Within DFT-PBEsol, an O_i center in orthorhombic Dy2FeN3 [#71] (remark: 4f moments left out) is found to have an O binding energy (one added atom) of 1.04 eV, a ΔV_rel(O_i) of 6.2 Å3 and an O-induced change in net cell magnetic moment (one atom added) of 0.00 Bohr magnetons.

Within DFT-r2SCAN, Mn2Fe3Ga3 [Cm] (elements: metals) is found to have a lowest E_f (antisite pair) of 0.02 eV.

orthorhombic NiIr2 [#71] was studied in BEEF-vdW, where its ρ_calc equals 18.16 g/cc, its E_compound − E_competing phases equals 6 meV atom⁻¹ and its density of states at the Fermi energy equals 1.16 per eV per atom.

Within DFT-r2SCAN, a (110) slab of layered perovskite Sr2MoO4 [#139] is found to have a surface energy σ of 1.10 J/m2.

Within r2SCAN+rVV10, a (130) slab of orthorhombic BaCuScSe3 [#63] is found to have a surface energy σ of 0.55 J/m2.

A (110) slab of monoclinic C6H12O [#7] was studied in r2SCAN+rVV10, where its surface energy σ equals 0.13 J/m2.

orthorhombic CON2S2 [#19] was studied in r2SCAN+rVV10, where its ΔHf equals 0.19 eV atom⁻¹.

Within DFT-r2SCAN, Mg32CrPt16Sn15 [Fmm2] is found to have a ρ_calc of 7.65 g/cc, an E_compound − E_competing phases of 28 meV atom⁻¹, an E_coh per atom of 3.68 eV atom⁻¹ and a density of states at the Fermi energy of 0.16 per eV per atom.

Within DFT-r2SCAN, a (01-12) slab of rhombohedral Pd12Cu6Ga [#148] is found to have a work function φ of 4.79 eV.

tetragonal TaPt4 [#87] was studied in r2SCAN+rVV10, where its elongation of the Wulff shape equals 1.01, its flatness of the equilibrium crystal shape equals 1, its Wulff area fraction of the main facet family equals 59 %, its mean surface energy of the equilibrium morphology equals 2.37 J/m2, its ΔEf (5 nm particle) equals -0.307 eV atom⁻¹ and its sphericity of the Wulff shape equals 0.94.

Within r2SCAN+rVV10, CuAsTe [Pnma] is found to have an elongation of the Wulff shape of 1.02, a flatness of the equilibrium crystal shape of 1.028, a mean surface energy of the equilibrium morphology of 0.53 J/m2, a ΔEf (5 nm particle) of 0.055 eV atom⁻¹ and a sphericity of the Wulff shape of 0.94.

tetragonal Sr16V7WO32 [#123] was studied in r2SCAN+U, where its shear modulus G equals 74 GPa and its elastic modulus equals 188 GPa.

rhombohedral ZnCN2 [#166] was studied in r2SCAN+rVV10, where its ρ_calc equals 4.18 g/cc, its E_compound − E_competing phases equals 29 meV atom⁻¹ and its E_coh per atom equals 4.88 eV atom⁻¹.

The (101) surface of ε-Ti2N [P42/mnm] was studied in DFT-r2SCAN, where its surface energy σ equals 2.75 J/m2.

Within DFT-r2SCAN, Cu5Al6 [Immm] is found to have an RMS Fermi velocity vF,rms of 8.95 10⁵ m/s.

Within r2SCAN+rVV10, triclinic Ag8Hg8MnSb7Se16 [#1] is found to have a ρ_calc of 7.16 g/cc, an E_compound − E_competing phases of 102 meV atom⁻¹, an E_coh per atom of 2.57 eV atom⁻¹ and a density of states at the Fermi energy of 0.00 per eV per atom.